First-principles data

formula	space group	system	theory	result
TiGeO4	P-4m2	at 4 GPa	GGA-PBE	computed Eg^dir 2.025 eV
trigonal CdZnTe2	P3m1, no. 156	+0.8% uniaxial strain parallel to [1-100]	SevenNet-l3i5 (machine-learned potential)	strain energy 0.243 meV per atom; tension-positive uniaxial stress 0.296 GPa
monoclinic LiMgHBr2	P2/m, no. 10	-	GGA-PBEsol	computed Eg^dir 4.008 eV
orthorhombic YNbCoAu	Amm2, no. 38	-1.5% uniaxial strain parallel to [001]	GGA-PBEsol	cell volume per atom 18.1 Å3/atom
luzonite-type AlGa3As4	-	-	RPBE	bulk modulus 58 GPa
CuPt-ordered GaAlAs2	-	-	PBE0@PBE	computed Eg 2.21 eV
monoclinic Pt2Pd2GeSi3	Pm, no. 6	-1.2% uniaxial strain parallel to [100]	CHGNet 0.3.0 (machine-learned potential)	cell volume per atom 15.7 Å3/atom
hexagonal MoZrN2	P63/mmc, no. 194	-	r²SCAN	density of electronic states g(E) within roughly 0.2 eV on either side of the Fermi level 0.236 states/eV per atom